DFT results

* ferroelectric orthorhombic hafnium oxide, lanthanum–hydrogen complex (La_{Hf}–H_{i}), charge 0, C1 symmetry, local vibrational mode: the 2nd highest of 2, a bend or wag of H across its bond to O: DFT-r2SCAN harmonic isotopic shift on replacing ¹⁶O with ¹⁸O at a site 0.97 Å from the defect's H -2.2 cm⁻¹
* 4H-silicon carbide, boron–fluorine complex (B_{C}–F_{i}), 4H polytype, charge +1, Cs symmetry, local vibrational mode: the 2nd highest of 2, in a phonon gap: DFT-r2SCAN (remark: its lab check passed, but had no case like this) Δω_harm (¹¹B→¹⁰B at defect B) 5.3 cm⁻¹
* monoclinic zirconia, silicon–oxygen complex (Si_{Zr}–O_{i}), charge -2, at a 3-fold site of O, C1 symmetry, local vibrational mode: the 3rd highest of 3: DFT-r2SCAN (remark: its lab check passed, but had no case like this; may lie within the host's longitudinal optical band) ²⁸Si→³⁰Si isotope shift of the harmonic frequency for the defect's Si atom -6.9 cm⁻¹
* wurtzite GaN (P63mc), B on Ga's site next to Li on Ga's site, charge -2, C1 symmetry, local vibrational mode: the 4th highest of 8 found about its light atoms, mostly of atoms other than the defect's B, in a phonon gap: DFT-r2SCAN (remark: its lab check passed, but had no case like this; further local modes may be missing) Δω_harm (¹¹B→¹⁰B at defect B) 2.2 cm⁻¹
* aluminum nitride, boron–yttrium complex (B_{Al}–Y_{Al}), charge -1, Cs symmetry, local vibrational mode: the 2nd highest of 3, mostly of atoms other than the defect's B, in a phonon gap: DFT-r2SCAN (remark: its lab check passed, but had no case like this) harmonic wavenumber shift Δν for ¹⁵N-for-¹⁴N substitution at one nitrogen atom 1.60 Å from the defect's boron -7.2 cm⁻¹
* cubic BAs (F-43m), As on B's site next to interstitial H, charge 0, C3v symmetry, local vibrational mode: the highest of 2, mainly a stretch of As-H: DFT-r2SCAN deuterium isotopic shift Δν in the harmonic approximation (D substituted for the defect H) -540.2 cm⁻¹, ratio of harmonic wavenumbers before and after replacing the H atom in the defect with deuterium 1.408